{"formula": "η-Cu2In", "sg": "P63/mmc", "xc": "r2SCAN+rVV10, for the best-conducting or the mean polarisation", "energy of the lowest plasmon for the best-conducting or the mean polarisation [eV]": 12.75}
{"formula": "BaCdTlH", "sg": "P4/nmm", "case": "wavelength: 633, thickness: 10", "xc": "r2SCAN, for the best-conducting or the mean polarisation", "energy of the lowest plasmon for the best-conducting or the mean polarisation [eV]": 7.44}
{"formula": "LiCu3S8", "sg": "C2/m", "xc": "r2SCAN, for the best-conducting or the mean polarisation", "energy of the lowest plasmon for the best-conducting or the mean polarisation [eV]": 2.17}
{"formula": "Zr2HIBr5", "sg": "Amm2", "case": "wavelength: 633, thickness: 10", "xc": "r2SCAN, for the best-conducting or the mean polarisation", "energy of the lowest plasmon for the best-conducting or the mean polarisation [eV]": 1.39, "photon energy at which transitions between bands give an ε2 of 1 for the best-conducting or the mean polarisation [eV]": 3.39}
{"formula": "CaSnSb2", "sg": "P4/mmm", "case": "wavelength: 633, thickness: 10", "xc": "PBEsol, for the best-conducting or the mean polarisation", "energy of the lowest plasmon for the best-conducting or the mean polarisation [eV]": 13.62}
{"formula": "PdInPb", "sg": "F-43m", "xc": "r2SCAN, for the best-conducting or the mean polarisation", "energy of the lowest plasmon for the best-conducting or the mean polarisation [eV]": 11.97}
{"formula": "ThSbTe2", "sg": "Cmcm", "case": "wavelength: 800, thickness: 10", "xc": "PBEsol, for the best-conducting or the mean polarisation", "energy of the lowest plasmon for the best-conducting or the mean polarisation [eV]": 15.62}
{"formula": "RbZr3C2O2", "sg": "P3m1", "case": "wavelength: 633, thickness: 10", "xc": "PBEsol, for the best-conducting or the mean polarisation", "energy of the lowest plasmon for the best-conducting or the mean polarisation [eV]": 1.25, "photon energy at which transitions between bands give an ε2 of 1 for the best-conducting or the mean polarisation [eV]": 1.34}
{"formula": "LuNi", "sg": "Pnma", "xc": "r2SCAN, for the best-conducting or the mean polarisation", "energy of the lowest plasmon for the best-conducting or the mean polarisation [eV]": 14.33}
{"formula": "Na8PdBi7Sb2", "sg": "Pm", "case": "wavelength: 633, thickness: 10", "xc": "r2SCAN, for the best-conducting or the mean polarisation", "energy of the lowest plasmon for the best-conducting or the mean polarisation [eV]": 3.62}
{"formula": "Sc2Ru6C", "sg": "Fm-3m", "case": "wavelength: 633, thickness: 10", "xc": "r2SCAN, for the best-conducting or the mean polarisation", "energy of the lowest plasmon for the best-conducting or the mean polarisation [eV]": 11.08}
{"formula": "CuAu2Sn3Sb3", "sg": "R3m", "xc": "r2SCAN, for the best-conducting or the mean polarisation", "energy of the lowest plasmon for the best-conducting or the mean polarisation [eV]": 14.50}